decomposition of surface-bound CH2CHCC to surface-bound CHCHCC and hydrogen adatom on Rh(100) by harmonic transition-state theory on RPBE//rev-vdW-DF2 → log10 of the forward rate constant in s⁻¹ at 200 °C 8.9, log10 of the forward rate constant in s⁻¹ at 300 °C 9.6, log10 of the forward rate constant in s⁻¹ at 400 °C 10.1, log10 of the backward rate constant in site⁻¹ s⁻¹ at 300 °C and unit coverages 8.7
reaction HCOOH* → HCOO* + H* on Ru(0001) precovered with 0.6 p-cymene per nm², 1.59 nm² cell, cymene: p-cymene by harmonic transition-state theory on rev-vdW-DF2 (remark: this method missed its lab check on clean surfaces' barriers) → log10 of the forward rate constant in s⁻¹ at 200 °C 12.3, log10 of the forward rate constant in s⁻¹ at 300 °C 12.5, log10 of the forward rate constant in s⁻¹ at 400 °C 12.6, log10 of the backward rate constant in site⁻¹ s⁻¹ at 300 °C and unit coverages 2.6
Ir(acac)(CO)2(ads) → Ir(acac)(CO)(ads) + CO(ads) on Ir(211) at a precoverage of 2.2 B nm⁻², 1.82 nm² cell, acac: acetylacetonate by harmonic transition-state theory on RPBE//rev-vdW-DF2 (remark: may be too fast, as any rise to the separated fragments isn't counted) → log10 of the forward rate constant in s⁻¹ at 200 °C 8.4, log10 of the forward rate constant in s⁻¹ at 300 °C 9.2, log10 of the forward rate constant in s⁻¹ at 400 °C 9.7, log10 of the reaction probability per incident gas molecule at 300 °C 0.0